r2SCAN predicts that Zr at the Σ9 (221)[1-10] symmetric tilt grain boundary in bcc Mo (one solute atom per 0.89 nm²) (remark: not checked against measurements) has a surface segregation energy from a substitutional site in bulk Mo, solute left at its as-cleaved site (negative if bound) of -1.11 eV. r2SCAN gives tungsten at the coincidence-lattice interface of molybdenum (110) with the nitrogen-terminated (111) face of TiN (one solute atom per 0.98 nm², matched at 14:13 surface cells, rotated by 0.8°, TiN strained by 0.2% and -2.7%) (remark: not checked against measurements; an idealized interface, with no sites tried inside the TiN; the fracture surfaces are metastable) a surface segregation energy E_seg^surf relative to substitution in bulk Mo, solute on the Mo fracture surface (negative if bound) of 0.01 eV.